crystal; space group; system; functional; result; observed
tetragonal Ni₂Cu₅Co; I4/mmm; -; EAM (force field); average volume per atom 11 Å³ per atom; -
orthorhombic FeTe; Cmcm; same cell size and shape as VTe; AM05; "near-Fermi-level density of states (DOS, window half-width ≈ 0.4 eV) 1.587 states/eV per atom; largest local magnetic moment (spin contribution) 2.706 Bohr magnetons"; unstrained FeTe (P4/nmm): ordered moment 2 μB (for Fe, approximate, slightly off-stoichiometric)